crystal	symmetry	functional	result
orthorhombic Na3TlAt4	Cmmm	r2SCAN shifted to the HSE06 gap+SOC	refractive index at 589 nm (along a) 2.47; refractive index at 589 nm (along b) 2.43; refractive index at 589 nm (along c) 2.44
rhombohedral Hg3In2S6	R3	r2SCAN+rVV10	hole mass (in the ab plane) 1.1 m_e; hole mass (along c) 2.6 m_e
monoclinic Sc3SbPO	P2_1/m	r²SCAN	mean Bader basin volume (Sc) 11.9 Å³; mean Bader basin volume (Sb) 43.6 Å³; mean Bader basin volume (P) 32.2 Å³; mean Bader basin volume (O) 12.5 Å³
tetragonal RuAuZn2	P4/mmm	r²SCAN	unscreened plasma energy of free electrons 5.17 eV; least unscreened plasma energy over polarisations 4.94 eV; plasmonic quality −ε1/ε2 at 633 nm 0.23; sunlight absorbed by an opaque piece 40 %; daylight through a 10 nm film 26 %; width of hyperbolic range 0.00 eV
cubic Li2CdSn	F-43m	r²SCAN	absorption of a small sphere in water (400 to 700 nm) 7.3 μm²/μm³; absorption of a small sphere in water (700 to 1350 nm) 2.5 μm²/μm³
Sr3Ru2O7	I4/mmm	r²SCAN	mean Bader charge (Sr) 1.61 e; mean Bader charge (Ru) 1.84 e; mean Bader charge (O) -1.22 e
tetragonal Ca2MnIr4P3	P-4m2	r²SCAN	states at the Fermi level 0.35 per eV per atom
orthorhombic Y2ScCu	Pnma	r²SCAN	formation energy -0.1 eV per atom